DFT results

Crystal, Symmetry, System, Method, Remark, Result
AgCu2GaS4, #121, "As incorporated on the S sublattice (As_S), 1 out of 16", SOGGA11, -, average DOS within approximately ±0.4 eV of the Fermi level 0.597 states/eV per atom
Sc3Pt2Ag3 (10-10), #189, film 18.8 angstroms in thickness, rev-vdW-DF2, -, average DOS within approximately ±0.2 eV of the Fermi level 0.697 states/eV per atom
Pb2SnS2Te, P-3m1, "(10-10) surface, 7.4 Å film", HSE06 hybrid DFT, -, calculated Eg 1.79 eV
Mg3Si2, P4/mbm, "As substituting for Si, 1 in 16", WC, -, average DOS within approximately ±0.4 eV of the Fermi level 0.307 states/eV per atom
Ge5Si3C2 (0 1 0), #44, film 7.3 angstroms in thickness, r2SCAN+SOC, doubtful: it includes the strain energy of another functional's geometry, surface energy σ 1.02 J/m²
MgCdS2 (1 0 0), #115, film 18.3 angstroms in thickness, HSE06 hybrid DFT, -, CBM depth below vacuum 3.65 eV
Sr2FeAuO6, R-3, "(11-20) surface, 11.2 Å film", r2SCAN meta-GGA, not the ground state, nearest-neighbor distance averaged over all atoms 2.008 angstrom; vertical distance between the film's topmost and bottommost nuclei 10.69 angstrom; minimum distance between any two atoms 1.676 angstrom
corundum-type V2O3, R-3c, "(10-11) surface, 6.0 Å film", HSE12, -, magnetic moment 0.80 μB/atom
CdZn3Se2Te2 (0 1 0), #8, film 6.3 angstroms in thickness, HSE06 hybrid DFT, -, calculated Eg 2.79 eV
Ag7Sn, #225, "neutral vacant Ag site (Va_Ag) (next to 10 Ag and 2 Sn), cell size N_atoms = 32", r2SCAN meta-GGA, -, mean radial displacement of the defect's first coordination shell (positive outward) -0.037 angstrom; largest displacement magnitude among host-lattice atoms 0.094 angstrom
D022 TiAl3, #139, "Mo incorporated on the Ti sublattice (Mo_Ti), 1 out of 9", PET-OMat-S (machine-learned potential), -, substitution energy E_sub 0.21 eV
L12 CrPt3, -, "Ge incorporated on the Pt sublattice (Ge_Pt), dopant: Ge, 16.7%", PBEsol+DMFT, -, largest screened d-shell local moment in the paramagnetic phase 3.684 μ_B; max. d-shell μ_inst 3.884 μ_B
K2PtCl6-type Rb2TiCl6, -, -, HSE06 hybrid DFT, -, G_VRH 6.00 GPa; VRH Young's modulus 15.33 GPa; second-order elastic constant C11 17.41 GPa; second-order elastic constant C12 8.43 GPa; second-order elastic constant C44 7.29 GPa; VRH Poisson's ratio 0.276
MnCo8 (0 0 1), #139, film 6.9 angstroms in thickness, DFT (PBEsol), doubtful, electron spin polarization in an energy window around EF -51.96 %
CaPt2GaSi, P4/nmm, "(100) surface, 6.2 Å film", r2SCAN meta-GGA, -, surface energy σ 1.10 J/m²
CdIn2Se4, I-42m, "neutral In-on-Cd antisite, 28-atom cell, from the pure elements", PET-OMat-S (machine-learned potential), -, energy of formation 0.18 eV
HfFe6Ga6, #71, "neutral vacant Ga site (Va_Ga) (site 2 of 3), cell size N_atoms = 26", DFT (PBEsol), -, average DOS within approximately ±0.4 eV of the Fermi level 0.638 states/eV per atom; electron spin polarization in an energy window around EF -27.92 %; total magnetization of the cell 21.32 μ_B; maximum spin magnetic moment on a single atom 1.922 μ_B
γ-ZrH, -, -, DFT-LDA, -, average DOS within approximately ±0.4 eV of the Fermi level 0.588 states/eV per atom
Mg2AuAg (1 1 0), #225, film 18.5 angstroms in thickness, DFT (PBEsol), -, surface energy σ 0.99 J/m²
MgSiO3 post-perovskite (1 1 0), -, film 7.7 angstroms in thickness, HSE06 hybrid DFT, -, surface energy σ 1.67 J/m²
Mg7PbGe4, #8, two widely spaced dopants, HSE06 hybrid DFT, doubtful: it includes the strain energy of another functional's geometry, defect pairing energy (negative when pairing is favourable) -0.866 eV
HfMoGe, #62, -, r2SCAN+SOC, doubtful: it includes the strain energy of another functional's geometry, formation energy per atom -0.59 eV atom⁻¹
SrAg5, #216, "Na incorporated on the Sr sublattice (Na_Sr), 1 out of 4", SevenNet-0 (machine-learned potential), -, substitution energy E_sub 0.87 eV
LaIr2Ga2, P4/nmm, -, PET-OMAD-S (machine-learned potential), -, formation energy per atom -0.69 eV atom⁻¹
SnCoGe, F-43m, -, DFT (PBEsol), without LO-TO splitting, highest phonon wavenumber at q = 0 (without LO–TO splitting) 205 cm^-1
CmO2, #225, "In incorporated on the Cm sublattice (In_Cm), 1 out of 8", LDA+U, -, total magnetization of the cell 41 μ_B; maximum spin magnetic moment on a single atom 6.125 μ_B
Zr4Sb2AsP, P-3m1, -, HSEsol, -, calculated Eg 0.00 eV
Ta3Mo4, #166, -, N12, doubtful: it includes the strain energy of another functional's geometry, formation energy per atom -0.19 eV atom⁻¹
CsKSiH6 (1 1 0), #216, film 5.7 angstroms in thickness, DFT (PBEsol), -, surface energy σ 0.16 J/m²
Nb4Pd7Pt5, Cm, -, optB88-vdW, -, calculated Eg 0.00 eV
MgB2C2, #58, "neutral vacant B site (Va_B), cell size N_atoms = 60", r2SCAN meta-GGA, -, calculated energy separation between the highest filled and lowest empty states 0.101 eV
BaZnInGa2 (0 1 0), #44, film 11.3 angstroms in thickness, DFT (PBEsol), doubtful, average DOS within approximately ±0.2 eV of the Fermi level 0.492 states/eV per atom